| Compound | Space group | Case | Functional | Remark | Result |
|---|---|---|---|---|---|
| cubic Al2 Lu1 | Fd-3m | disorder due to antisite defects, long-range order parameter S = 0.76, with 1 fully ordered and 0 fully disordered, static lattice, directionally averaged | PBEsol + Kubo-Greenwood | not checked against measurements | residual (zero-temperature) resistivity 115 micro-ohm cm |
| cubic Al1 Rh1 | Pm-3m | randomly distributed H interstitials, defect-to-lattice-site ratio 6.1:100, frozen ions, orientationally averaged | r2SCAN + Kubo-Greenwood on PBEsol geometries | not checked against measurements | residual (zero-temperature) resistivity 26.2 micro-ohm cm; residual resistivity per unit defect concentration 4.3 μΩ cm per % of sites |